First-principles data

TiMoRu6 (space group No. 187) was studied in MACE-MPA-0 (machine-learned potential), where its c44 equals 97.37 GPa.
Within MACE-MPA-0 (machine-learned potential), AuInSe2 (space group No. 156) is found to have a c44 of 0.66 GPa.
ordered In0.5Al0.5Bi (space group No. 156) (on the lattice of InAlSb2) was studied in PET-OMAD-S (machine-learned potential), where its c44 equals 12.60 GPa, its Poisson's ratio ν_H in the Hill approximation equals 0.391, its longitudinal sound velocity v_l (polycrystalline) equals 3.177 km s⁻¹, its v_t (polycrystal) equals 1.343 km s⁻¹ and its Debye temperature from elastic wave velocities equals 142.9 K.
titanium nitride (TiN) was studied in DFT-PBE, where its c44 equals 166.9 GPa. In the lab, it shows a C44 of 170 GPa (cubic).
Within PET-OMat-S (machine-learned potential), Al2B2N3P (space group P3m1) is found to have a c44 of 46.99 GPa.
Within PET-OMat-S (machine-learned potential), GaSc4N5 (space group R3m) is found to have a c44 of 35.20 GPa.
Ag4Te3 (space group No. 166) was studied in PET-OMat-S (machine-learned potential), where its c44 equals 19.70 GPa.
Within SevenNet-l3i5 (machine-learned potential), Ba2ZrPbO6 (space group P4/mmm) is found to have a c44 of 67.65 GPa.
dhcp aluminum (space group No. 194) was studied in MACE-MPA-0 (machine-learned potential), where its c44 equals 20.58 GPa, its Poisson's ratio ν_H in the Hill approximation equals 0.359, its longitudinal sound velocity v_l (polycrystalline) equals 6.456 km s⁻¹, its v_t (polycrystal) equals 3.029 km s⁻¹ and its Debye temperature from elastic wave velocities equals 399.0 K. Experimentally, Al (Fm-3m) has a longitudinal speed of sound of 6350 m/s (ultrasonic) and a transverse speed of sound of 3.04 km/s (approximate). Experimentally, Al (fcc, Fm-3m) has a Poisson's ratio of 0.345. Experimentally, Al (phase not stated) has a Debye temperature of 398 K (32.4 K, calorimetric, from T^3 law at one temperature).
Within DFT-PBE, InGaTe3 (space group P63/mmc) (remark: doubtful) is found to have a c44 of 12.02 GPa and a Poisson's ratio ν_H in the Hill approximation of 0.418.
VZrCN (space group No. 160) was studied in PET-OMAD-S (machine-learned potential), where its c44 equals 178.1 GPa, its Poisson's ratio ν_H in the Hill approximation equals 0.245, its longitudinal sound velocity v_l (polycrystalline) equals 8.266 km s⁻¹, its v_t (polycrystal) equals 4.805 km s⁻¹ and its Debye temperature from elastic wave velocities equals 728.2 K.
KLaCrO4 (space group No. 107) was studied in MACE-MPA-0 (machine-learned potential), where its c44 equals 19.89 GPa.
zinc silicon nitride (ZnSiN2) (space group No. 187) was studied in r²SCAN+D3(BJ), where its c44 equals 133.3 GPa, its Poisson's ratio ν_H in the Hill approximation equals 0.342, its longitudinal sound velocity v_l (polycrystalline) equals 7.911 km s⁻¹, its v_t (polycrystal) equals 3.874 km s⁻¹ and its Debye temperature from elastic wave velocities equals 603.8 K.
Mo4AlC3 (space group P63/mmc) was studied in PET-OMat-S (machine-learned potential), where its c44 equals 122.0 GPa, its Poisson's ratio ν_H in the Hill approximation equals 0.269, its longitudinal sound velocity v_l (polycrystalline) equals 6.903 km s⁻¹, its v_t (polycrystal) equals 3.879 km s⁻¹ and its Debye temperature from elastic wave velocities equals 561.0 K.
Within PET-OMat-S (machine-learned potential), α-zirconium is found to have a c44 of 28.24 GPa, a Poisson's ratio ν_H in the Hill approximation of 0.355, a longitudinal sound velocity v_l (polycrystalline) of 4.425 km s⁻¹, a v_t (polycrystal) of 2.096 km s⁻¹ and a Debye temperature from elastic wave velocities of 245.4 K. When it is measured, the C44 is 32 GPa (hexagonal, single crystal, 293 K), the Poisson's ratio is 0.35 (α), the longitudinal speed of sound is 4.65 km/s (polycrystal, 293 K), the transverse speed of sound is 2.25 km/s (polycrystal, 293 K) and the Debye temperature is 290 K (calorimetric, low-temperature limit).
AgCuPdGe (space group No. 216) was studied in DFT-PBEsol, where its c44 equals 56.53 GPa and its Poisson's ratio ν_H in the Hill approximation equals 0.432.
CoZnO2 (space group No. 156) was studied in PET-OMat-S (machine-learned potential) (remark: not the ground state), where its c44 equals 32.09 GPa.
Within PET-MAD-S 1.6 (machine-learned potential), ordered Ge0.25Si0.75 (space group No. 115) is found to have a c44 of 64.20 GPa.
Cs2AuBiBr6 (space group No. 123) was studied in WC, where its c44 equals 4.69 GPa.
HfNb2CN2 (space group No. 156) was studied in PET-OMAD-S (machine-learned potential), where its c44 equals 181.1 GPa, its Poisson's ratio ν_H in the Hill approximation equals 0.272, its longitudinal sound velocity v_l (polycrystalline) equals 6.687 km s⁻¹, its v_t (polycrystal) equals 3.740 km s⁻¹ and its Debye temperature from elastic wave velocities equals 557.1 K.
Within EAM (force field), CoTiAl2 (space group No. 160) (remark: doubtful: it relaxed to a cell whose proportions differ from the given one's by over 8%) is found to have a c44 of 32.41 GPa, a Poisson's ratio ν_H in the Hill approximation of 0.316, a longitudinal sound velocity v_l (polycrystalline) of 5.742 km s⁻¹, a v_t (polycrystal) of 2.979 km s⁻¹ and a Debye temperature from elastic wave velocities of 397.9 K.
Zn3SeTe2 (space group No. 156) was studied in Stillinger-Weber (force field), where its c44 equals 22.29 GPa, its Poisson's ratio ν_H in the Hill approximation equals 0.324, its longitudinal sound velocity v_l (polycrystalline) equals 4.289 km s⁻¹, its v_t (polycrystal) equals 2.188 km s⁻¹ and its Debye temperature from elastic wave velocities equals 245.1 K.
Within PET-OMAD-S (machine-learned potential), Hf2NS (space group No. 123) is found to have a c44 of 51.38 GPa, a Poisson's ratio ν_H in the Hill approximation of 0.294, a longitudinal sound velocity v_l (polycrystalline) of 5.088 km s⁻¹, a v_t (polycrystal) of 2.748 km s⁻¹ and a Debye temperature from elastic wave velocities of 378.3 K.
Bi2RuScO6 (space group No. 146) was studied in MACE-MPA-0 (machine-learned potential), where its c44 equals 50.55 GPa, its Poisson's ratio ν_H in the Hill approximation equals 0.315, its longitudinal sound velocity v_l (polycrystalline) equals 4.307 km s⁻¹, its v_t (polycrystal) equals 2.241 km s⁻¹ and its Debye temperature from elastic wave velocities equals 313.4 K.
ordered InSe0.5S0.5 (space group No. 186) was studied in PET-OMat-S+D3(BJ) (machine-learned potential), where its c44 equals 8.77 GPa and its Poisson's ratio ν_H in the Hill approximation equals 0.304.
Within SevenNet-0 (machine-learned potential), Al4PN2Sb (space group No. 156) is found to have a c44 of 15.92 GPa, a Poisson's ratio ν_H in the Hill approximation of 0.367, a longitudinal sound velocity v_l (polycrystalline) of 5.274 km s⁻¹, a v_t (polycrystal) of 2.416 km s⁻¹ and a Debye temperature from elastic wave velocities of 322.5 K.
Within PET-OMat-S (machine-learned potential), Pb4C3Ge (space group No. 115) is found to have a c44 of 36.33 GPa, a Poisson's ratio ν_H in the Hill approximation of 0.295, a longitudinal sound velocity v_l (polycrystalline) of 3.455 km s⁻¹, a v_t (polycrystal) of 1.862 km s⁻¹ and a Debye temperature from elastic wave velocities of 219.4 K.
Within SevenNet-l3i5 (machine-learned potential), PbLa2TiO6 (space group R-3) is found to have a c44 of 30.51 GPa, a Poisson's ratio ν_H in the Hill approximation of 0.317, a longitudinal sound velocity v_l (polycrystalline) of 4.474 km s⁻¹, a v_t (polycrystal) of 2.318 km s⁻¹ and a Debye temperature from elastic wave velocities of 310.1 K.
Within SevenNet-0 (machine-learned potential), ordered Sc0.5In0.5N (space group No. 123) (at 6 GPa) is found to have a c44 of 89.69 GPa.
Sn2SSe3 (space group P3m1) was studied in PET-MAD-S 1.6+D3(BJ) (machine-learned potential), where its c44 equals 9.44 GPa.
Sc4GeAlC2 (space group No. 187) was studied in SevenNet-l3i5 (machine-learned potential), where its c44 equals 63.62 GPa.
alpha-quartz silica was studied in BKS (force field), where its c44 equals 50.01 GPa, its Poisson's ratio ν_H in the Hill approximation equals 0.120, its longitudinal sound velocity v_l (polycrystalline) equals 6.053 km s⁻¹, its v_t (polycrystal) equals 3.979 km s⁻¹ and its Debye temperature from elastic wave velocities equals 555.8 K. Experimentally, it has a C44 of 57.94 GPa (alpha quartz, single crystal), a Poisson's ratio of 0.08 (α-quartz, isotropic average), a longitudinal speed of sound of 5970 m/s (quartz, mean over crystal orientations), a transverse speed of sound of 3.94 km/s (α-quartz) and a Debye temperature of 572 K (α, calorimetric, from low-temperature specific heat).